Calculated properties

Hf5Se [C2/m] was studied in hybrid DFT (HSE06), where its calculated E_g equals 0.00 eV.

Within M08-SO, CsRbS [P42/mmc] is found to have a calculated E_g of 3.61 eV.

B2Al2PSb2As [C2] was studied in SCAN, where its calculated E_g equals 0.54 eV.

Within DFT (r2SCAN), Mg3Zn3SnO8 [C2/m, #12] (in the Mg3Zn3GeO8 lattice) is found to have a calculated E_g of 2.69 eV.

Within hybrid DFT (HSE06), ordered Cd0.6Zn0.4Se0.6S0.2Te0.2 [Cm, #8] (+1% [010] uniaxial strain) is found to have a calculated E_g of 1.36 eV.

Within DFT (LDA), NbRu5 [Cmmm, #65] is found to have a calculated E_g of 0.00 eV.

RbCaSbI6 [P312, #149] was studied in hybrid DFT (HSE06), where its calculated E_g equals 3.27 eV.

Within HISS, Zr2PdAs3 [P-4m2, #115] is found to have a calculated E_g of 0.00 eV.

LiSbSe2 [R-3m] was studied in SCAN0, where its calculated E_g equals 1.70 eV.

Within r2SCAN+rVV10, ReNbB2 [Amm2] is found to have a calculated E_g of 0.00 eV.

Within DFT-PBEsol, BaSr2As2 [P-3m1, #164] is found to have a calculated E_g of 1.33 eV.

Within LAK, TiSi2C3 [P3m1, #156] is found to have a calculated E_g of 1.64 eV.